First-principles data

Bi2Te3 (R-3m), +0.75% biaxial strain parallel to (0001) by PBE+D3(BJ) → E(ε) − E(0) 0.621 meV atom⁻¹, direction-averaged in-plane stress σip (positive for tension) 0.437 GPa
ordered In0.5Ga0.5Se (P-6m2), +0.8% biaxial strain parallel to (0001) by PET-OMAD-S+D3(BJ) (machine-learned potential) → E(ε) − E(0) 0.949 meV atom⁻¹, direction-averaged in-plane stress σip (positive for tension) 0.742 GPa
β-SnSe (Cmcm), +0.8% biaxial strain in the (010) plane by rev-vdW-DF2 → E(ε) − E(0) 1.226 meV atom⁻¹, direction-averaged in-plane stress σip (positive for tension) 0.940 GPa
SiGe (P-6m2), -0.8% uniaxial strain along [11-20] by GFN1-xTB (tight binding) → E(ε) − E(0) 0.543 meV atom⁻¹, applied uniaxial stress (σ > 0 for tension) -0.942 GPa
ordered W0.75Mo0.25O3 (Pmm2), -3% biaxial strain parallel to (001) by PBEsol (remark: doubtful) → E(ε) − E(0) 34.37 meV atom⁻¹
nisbite (NiSb2), -0.5% biaxial strain parallel to (010) by PET-MAD-S 1.6 (machine-learned potential) → E(ε) − E(0) 0.552 meV atom⁻¹, direction-averaged in-plane stress σip (positive for tension) -0.814 GPa
CaBe2Ge2-type SrPt2As2, -2.4% biaxial strain parallel to (100) by PBEsol (remark: doubtful) → E(ε) − E(0) 10.44 meV atom⁻¹
ordered CuAl0.25Ga0.75O2 (P-3m1), -1.2% biaxial strain parallel to (0001) by PET-OMAD-S (machine-learned potential) → E(ε) − E(0) 2.903 meV atom⁻¹, direction-averaged in-plane stress σip (positive for tension) -3.699 GPa
Nb3AlC2 (P6_3/mmc), [0001] axis strained uniaxially by -1.5% by MACE-MPA-0 (machine-learned potential) → E(ε) − E(0) 2.663 meV atom⁻¹, applied uniaxial stress (σ > 0 for tension) -4.108 GPa
Li2ScTaS4 (P2/m), under uniaxial strain of +3% in the [010] direction, other dimensions fixed by PET-MAD-S 1.6 (machine-learned potential) → E(ε) − E(0) 6.790 meV atom⁻¹, applied uniaxial stress (σ > 0 for tension) 4.218 GPa
ordered Ge0.875Si0.125 (Cmm2), +1% biaxial strain parallel to (001) by MS2 → E(ε) − E(0) 2.411 meV atom⁻¹, direction-averaged in-plane stress σip (positive for tension) 1.723 GPa
stannite Cu2ZnGeSe4 (I-42m), +3% biaxial strain in the (001) plane by LDA → E(ε) − E(0) 8.949 meV atom⁻¹, direction-averaged in-plane stress σip (positive for tension) 2.277 GPa
HfSn2SSe5, two-dimensional (2D) nanosheet, uniaxially strained by +1% along a shortest lattice vector by PET-OMat-S (machine-learned potential) → E(ε) − E(0) 0.717 meV atom⁻¹, σ2D (uniaxial, tensile positive) 0.541 N/m
WMoSe2Te2 (P-6m2), +2.4% biaxial strain in the (0001) plane by r2SCAN+rVV10 (remark: doubtful: it includes the strain energy of another functional's geometry) → E(ε) − E(0) -0.039 meV atom⁻¹
ordered Hf0.6Zr0.4Se2 (P-3m1), +1% biaxial strain parallel to (0001) by PBE+D3(BJ) → E(ε) − E(0) 2.073 meV atom⁻¹, direction-averaged in-plane stress σip (positive for tension) 1.333 GPa
La2O3 (P-3m1), +2.4% biaxial strain parallel to (10-10) by PET-MAD-S 1.6 (machine-learned potential) → E(ε) − E(0) 5.406 meV atom⁻¹, direction-averaged in-plane stress σip (positive for tension) 2.284 GPa
Pb3Cd3S2Se4 (P4mm), -0.8% biaxial strain parallel to (110) by PET-OMat-S (machine-learned potential) → E(ε) − E(0) 1.370 meV atom⁻¹, direction-averaged in-plane stress σip (positive for tension) -1.043 GPa
HfZrTiN3 (P3m1), (0001) biaxial strain, ε∥ = +1.6%, ε⊥ = 0 by MACE-MPA-0 (machine-learned potential) → E(ε) − E(0) 10.34 meV atom⁻¹, direction-averaged in-plane stress σip (positive for tension) 8.918 GPa
ordered Ba0.5Sr0.5HfO3 (Fm-3m), +1% biaxial strain parallel to (111) by PET-MAD-S 1.6 (machine-learned potential) → E(ε) − E(0) 2.768 meV atom⁻¹, direction-averaged in-plane stress σip (positive for tension) 3.070 GPa
ordered Sn0.125Si0.875 (Amm2), +1% biaxial strain parallel to (001) by LAK → E(ε) − E(0) 2.301 meV atom⁻¹, direction-averaged in-plane stress σip (positive for tension) 1.651 GPa
GeSi2O6 (C222), +1.2% biaxial strain in the (100) plane by rigid-ion Morse (force field) → E(ε) − E(0) 2.576 meV atom⁻¹, direction-averaged in-plane stress σip (positive for tension) 2.314 GPa
monoclinic In2Ge2O7, +3.6% biaxial strain parallel to (010) by PET-MAD-S 1.6 (machine-learned potential) → E(ε) − E(0) 21.78 meV atom⁻¹, direction-averaged in-plane stress σip (positive for tension) 7.498 GPa
ordered Mg0.75Cd0.25O (Pm-3m), -1% biaxial strain parallel to (110) by PET-OMAD-S (machine-learned potential) → E(ε) − E(0) 2.081 meV atom⁻¹, direction-averaged in-plane stress σip (positive for tension) -3.179 GPa
ordered TiTa0.5Nb0.5SiGe (Pmm2), +2% biaxial strain parallel to (010) by PET-OMAD-S (machine-learned potential) → E(ε) − E(0) 10.82 meV atom⁻¹, direction-averaged in-plane stress σip (positive for tension) 5.333 GPa